Simulation summary

SCAN+rVV10 predicts that In5N2As3 in R3m has a density of states within about 0.2 eV of the Fermi level of 0.094 states/eV per atom.
DFT (PBEsol) predicts that CoRhSr2Si2 in P-4m2 (+3.6% (001) biaxial strain, out-of-plane dimension fixed) has a density of states within about 0.2 eV of the Fermi level of 0.725 states/eV per atom and a mean in-plane stress, positive in tension of 5.128 GPa.
BEEF-vdW gives Ni2WSi3 in R3m a density of states within about 0.2 eV of the Fermi level of 0.420 states/eV per atom.
TPSS predicts that Al4Pt2Mg3 in C2/m (fixed Mg3Pt2Ga4 cell) has a density of states within about 0.2 eV of the Fermi level of 0.293 states/eV per atom.
AM05 predicts that Al6CuRu2 in C2/m (at 10 GPa) has a density of states within about 0.2 eV of the Fermi level of 0.196 states/eV per atom.
r2SCAN meta-GGA gives Zn6CuMn in P4/mmm (under biaxial strain of +3% in the (001) plane) a density of states within about 0.2 eV of the Fermi level of 0.256 states/eV per atom, a spin polarisation near the Fermi level of -19.63 % and a largest spin moment on one atom of 3.735 μB.
MGGAC gives ZnAu6Sc in P4/mmm a density of states within about 0.2 eV of the Fermi level of 0.395 states/eV per atom.
HSE06 hybrid DFT gives HfPdNi2Si4 in Pm a density of states within about 0.2 eV of the Fermi level of 0.315 states/eV per atom.
HSE06 hybrid DFT gives CaP2S4 in I4/m (fixed CaB2S4 cell) a density of states within about 0.2 eV of the Fermi level of 0.246 states/eV per atom.
WC predicts that AlNi2Co in P4/mmm (fixed CoNi2Ga cell) has a density of states within about 0.2 eV of the Fermi level of 1.053 states/eV per atom, a mean Fermi velocity of 2.140 10⁵ m/s, a spin polarisation near the Fermi level of -64.36 % and a largest spin moment on one atom of 1.148 μB.
optB88-vdW gives V3Cr3Ge2 in R32 a density of states within about 0.2 eV of the Fermi level of 0.512 states/eV per atom.
HSE06+D3(BJ) predicts that FeI4 in I-42m (remark: doubtful: it relaxed to a cell whose proportions differ from the given one's by over 8%) has a density of states within about 0.2 eV of the Fermi level of 0.427 states/eV per atom, a spin polarisation near the Fermi level of 83.23 % and a largest spin moment on one atom of 3.832 μB.
mBEEF gives PdCoMnV in Pmmm (remark: doubtful) a density of states within about 0.2 eV of the Fermi level of 0.504 states/eV per atom, a mean Fermi velocity of 3.651 10⁵ m/s, a spin polarisation near the Fermi level of -79.79 % and a largest spin moment on one atom of 3.383 μB.
DFT (PBEsol) predicts that NiCo2Fe in I-4m2 (under biaxial strain of +0.8% in the (001) plane) has a density of states within about 0.2 eV of the Fermi level of 0.830 states/eV per atom, a mean Fermi velocity of 3.256 10⁵ m/s, a spin polarisation near the Fermi level of -55.95 %, a largest spin moment on one atom of 2.560 μB, a magnetocrystalline anisotropy (positive for an easy axis) of 0.024 meV/atom and a magnetocrystalline anisotropy per volume (positive for an easy axis) of 0.358 MJ/m³.
rVV10 predicts that Ga2AuAgLa in P4/nmm (fixed LaRhAuGa2 cell) has a density of states within about 0.2 eV of the Fermi level of 0.636 states/eV per atom.
MVS gives In2PdF5 in P4/mmm a density of states within about 0.2 eV of the Fermi level of 0.155 states/eV per atom.
OFR2 gives BaSbAs in P2_1/m (remark: doubtful) a density of states within about 0.2 eV of the Fermi level of 0.317 states/eV per atom.
HISS gives LaZnSrBaTe4 in P2/m a density of states within about 0.2 eV of the Fermi level of 0.473 states/eV per atom.
r2SCAN+SOC predicts that Zr4C2PSe in P-6m2 has a density of states within about 0.2 eV of the Fermi level of 0.358 states/eV per atom.
DFT (PBEsol) predicts that C2Si3 in Imma (at 3 GPa) has a density of states within about 0.2 eV of the Fermi level of 0.222 states/eV per atom.
vdW-DF-cx gives KCl2 in Fm-3m a density of states within about 0.2 eV of the Fermi level of 2.464 states/eV per atom, a mean Fermi velocity of 1.705 10⁵ m/s and an energy relative to the C2/m structure of 321.0 meV/atom.
r2SCAN+SOC predicts that Zr3ReAl3Si2 in P-62m (+2% uniaxial strain along [0001]) has a density of states within about 0.2 eV of the Fermi level of 0.508 states/eV per atom.
mBEEF gives AgPt in Pm-3m a density of states within about 0.2 eV of the Fermi level of 1.176 states/eV per atom and a mean Fermi velocity of 3.257 10⁵ m/s.
MS2 predicts that AlCr8 in I4/mmm (+1% [001] uniaxial strain, lateral dimensions fixed) has a density of states within about 0.2 eV of the Fermi level of 0.692 states/eV per atom.